Computed values

With DD-PBE0 on HSE06 geometries, we obtain for the vacancy-nitrogen pair (V_O–N_O) in cubic yttria in Ia-3, No. 206 (charge 0, spin 1/2, about C1 symmetry, nucleus: Y with 5 O at 2.18 to 2.27 Å, 4.21 Å from the atom with the most spin) a net spin on the atom (in its Voronoi cell) of 0.200 electrons.
With RPBE ΔSCF on r2SCAN+rVV10 geometries, we obtain for a C atom (bonded to O and S, and to 2 Mo of the surface) of intact adsorbed COS on uncovered (110) face of molybdenum (coverage 0.89 per nm²) (remark: not checked against measurements; partly dissociated, with a bond stretched by over 18%; at best metastable, as a reacted form is lower) a core-level C 1s binding-energy shift (relative to C bonded to O and S in gaseous COS, after adding the adsorbate-free surface's work function) of -5.73 eV.
With ωB97M-V/SMD//B3LYP-D4 with no outer waters, we obtain for aqueous [WO2(C2H4O2)(OH)(H2O)]⁻ (distorted octahedral, singlet, ligand bound by 2 alcohol O; ligand, in any protonation state: ethylene glycol) a lowest Wiberg bond order from W to the ligand's alcohol O of 0.55, a highest Wiberg bond order from W to the ligand's alcohol O of 0.71, a lowest Wiberg bond order from W to oxo of 1.52, a highest Wiberg bond order from W to oxo of 1.56, a Wiberg bond order from W to hydroxide of 0.71 and a Wiberg bond order from W to water of 0.12.
With r²SCAN, we obtain for vacancy-assisted ruthenium migration in zirconium disilicide in Cmcm, No. 63 (on Zr's site, paired with a vacancy of Zr, axes c < a < b) a Bader charge of Ru (at the transition state) of -1.09 e, a magnetic moment of Ru (at the transition state) of 0 μB, a relaxation volume (at the transition state) of 0.4 Å³ and a shortest Ru-Si distance (at the transition state) of 2.26 Å.